Task: estimate the transition-state theory on r2SCAN+rVV10 result for the reaction MoF6 → MoF5* + F* on amino-functionalized HfO2(001) (monoclinic phase, μ-NH2 coverage 3.8/nm², μ-OH coverage 3.8/nm²) (1.06 nm² slab cell, gas phase at 10 Pa) (remark: this method missed its lab check on sticking probabilities; includes a surface proton's move; other bonds change too; the slab has a lower form).
Answer: Arrhenius activation energy of the reaction from the adsorbed state at 250 °C 0.27 eV, log10 of the first-order pre-exponential factor for reaction of the adsorbed species in s⁻¹ at 250 °C 12.7, decadic logarithm of the rate coefficient in s⁻¹ for reaction out of the adsorbed state at 250 °C 10.2 and log10 of the forward rate per site in s⁻¹ at 250 °C, ignoring the reverse reaction 4.2